DFT results

We ran DFT-PBEsol on Fe4 Ge1 Ti3 [No. 229] and found that its shear modulus of elasticity is 118 GPa and its Young's modulus of elasticity is 300 GPa.
When Ba2 Sn1 [No. 62] is calculated with DFT (r2SCAN), the ρ is 4.90 g/cm3, the E_hull (compound itself excluded from the hull) is -64 meV per atom and the energy of cohesion is 3.21 eV per atom.